Simulation summary

According to DFT-r2SCAN, Zr8N7 in C2/m, monoclinic has a ΔE_f of -1.84 eV atom⁻¹.

At the HSEsol level, Be8SnSi8Sb15 in C2, monoclinic shows a ΔE_f of 0.05 eV atom⁻¹.

At the DFT-r2SCAN level, Li3Pb in Fm-3m, cubic shows a ΔE_f of -0.39 eV atom⁻¹.

According to DFT-r2SCAN, SmPt2Zn3 in P6/mmm, hexagonal has a ΔE_f of -0.80 eV atom⁻¹.

According to DFT-r2SCAN, Na4RuO4 in I4/m has a ΔE_f of -1.45 eV atom⁻¹.

At the r2SCAN+rVV10 level, CsAuSnTe3 in C2/m, monoclinic shows a ΔE_f of -0.50 eV atom⁻¹.

At the DFT-r2SCAN level, ordered Cd0.125Zn0.875O in P3m1, trigonal shows a ΔE_f of -1.57 eV atom⁻¹.

According to DFT-HSE06, Cu2CdGeSeS3 in Pmn21 has a ΔE_f of -0.51 eV atom⁻¹.

According to r2SCAN+rVV10, LiIrSn4 in I4/mcm, tetragonal has a ΔE_f of -0.31 eV atom⁻¹.

According to DFT-r2SCAN, GdPt2In in P6_3/mmc, hexagonal has a ΔE_f of -1.03 eV atom⁻¹.

At the DFT-r2SCAN level, InGaO3 in R-3 shows a ΔE_f of -1.93 eV atom⁻¹.

At the DFT-r2SCAN level, LaZnTl in P6_3/mmc, hexagonal shows a ΔE_f of -0.46 eV atom⁻¹.

According to r2SCAN+rVV10, CrSeCl in Pmmn has a ΔE_f of -1.16 eV atom⁻¹.

According to r2SCAN+rVV10, C2H6O2Se in C2/c, monoclinic has a ΔE_f of -0.42 eV atom⁻¹.

According to r2SCAN+rVV10, Pb2Bi2Po2S3 in P-3m1, trigonal has a ΔE_f of -0.45 eV atom⁻¹.

According to r2SCAN+rVV10, Sr4Pd3Zn in Pmm2, orthorhombic has a ΔE_f of -0.51 eV atom⁻¹.